Formula & Method & Remark & Eb for penetration through the sheet, from the landing site [eV] \\
\hline
one Pb atom on free-standing graphene with a divacancy & HSE06+rVV10 on r2SCAN+rVV10 geometries & not checked against measurements; a trap on the path costs more to leave; the highest hop lies on one face, not in the crossing; leaving the opening costs more & 0.49 \\